Calculated properties

PET-OMat-S (machine-learned potential) run on CoNi3 (I4/mmm) finished: lowest zone-center optical phonon frequency (negative if imaginary) = 207.6 cm^-1
AM05 run on MgBeZn2Te4 (P3m1) finished: V/N = 28.0 Å3/atom
HSE06 hybrid DFT run on ScZrTaO6 (P-31c) finished: calculated energy band gap = 4.98 eV
MACE-MPA-0 (machine-learned potential) run on Mn3FePdNi3 (P4mm) (remark: doubtful: it relaxed to a cell whose proportions differ from the given one's by over 8%) finished: V/N = 13.1 Å3/atom
DFT (PBEsol) run on VPt2SSe5 (P3m1) finished: net magnetization = 0.14 Bohr magnetons per atom
HSE06 hybrid DFT run on HfCu4Zn (F-43m) (remark: doubtful: it includes the strain energy of another functional's geometry) finished: E_f = -0.11 eV atom⁻¹
AM05 run on Cr4Mo3 (C2/m), +2.25% equibiaxial strain in (001) finished: reflectivity R(λ = 589 nm) = 65.92 %, real refractive index (589 nm) = 3.871, absorption index k at 589 nm = 4.660, real refractive index (193 nm) = 0.722, absorption index k at 193 nm = 2.751
r2SCAN+D3(BJ) run on C7H8O2Te (P-1), external pressure of 4 GPa finished: lowest zone-center optical phonon frequency (negative if imaginary) = 47.48 cm^-1
HSE06+D3 run on CBr3F3Ge (C2/m), external pressure of 2 GPa finished: calculated energy band gap = 4.70 eV
DD-r2SCANH run on AsCl3 (P2_1/c), external pressure of 8 GPa finished: calculated energy band gap = 4.20 eV
PET-OMAD-S (machine-learned potential) run on Pb3Si4C2Ge5 (R3m) finished: elastic constant C44 = 19.01 GPa, Poisson's ratio νH in the Hill approximation = 0.368, polycrystalline longitudinal elastic wave velocity vl = 3.877 km s⁻¹, transverse sound velocity vt of the polycrystalline aggregate = 1.773 km s⁻¹, ΘD (elastic) = 213.8 K
DFT (PBEsol) run on ordered Hf0.5Zr0.5Si2C3 (Cm) finished: median optical excitation energy = 4.305 eV
HSE06 hybrid DFT run on Nb4Co3Ni3Ti2 (Pm) finished: E_f = -0.03 eV atom⁻¹
r2SCAN meta-GGA run on VTe2 (R3m), external pressure of 0.5 GPa finished: net magnetization = 0.34 Bohr magnetons per atom
PET-OMat-S (machine-learned potential) run on hexagonal Pt2Si, [1-100]–[0001] shear strain: +6.75% finished: ΔE vs. the undeformed cell = 15.69 meV/atom, shear stress component = 4.856 GPa
r2SCAN meta-GGA run on Mg2SnHg2S5 (R3m), at 12 GPa finished: V/N = 18.0 Å3/atom
r2SCAN0 run on delafossite CuAlO2 (R-3m) finished: calculated direct band gap = 4.989 eV
r2SCAN meta-GGA run on Co4Pd4Pt5 (I4/m) finished: electronic density of states near the Fermi level (within about 0.4 eV) = 0.790 states/eV per atom, spin polarization near EF = -50.24 %, maximum site-projected spin moment = 2.290 Bohr magnetons
r2SCAN+D3(BJ) run on VN2S6 (R3) finished: D_calc = 2.926 g/cm³, mean nearest-neighbour distance = 1.760 Å, unit-cell parameter a = 5.512 Å, unit-cell edge length c = 17.55 Å, mean N-site bond distance (CN = 4) = 1.908 Å
MACE-MPA-0+D3(BJ) (machine-learned potential) run on Mg2Cu3SbO6 (R-3c), -2.4% biaxial strain in the (10-10) plane finished: V/N = 11.7 Å3/atom
HSE06+D3 run on RuO4 (C2/c), external pressure of 3 GPa finished: V/N = 13.8 Å3/atom
r2SCAN meta-GGA run on RbTaP2O8 (C2/m) finished: calculated energy band gap = 3.89 eV
rev-vdW-DF2 run on Bi3Se4 (R-3m), external pressure of 2 GPa finished: electronic density of states near the Fermi level (within about 0.2 eV) = 0.417 states/eV per atom
OFR2 run on MgCu2SiSe4 (I-42m) finished: electron band mass = 0.14 mₑ